First-principles data

At the WC level, ZnTiF6 (Fm-3m, cubic) (at 4 GPa) shows a computed bandgap of 4.46 eV.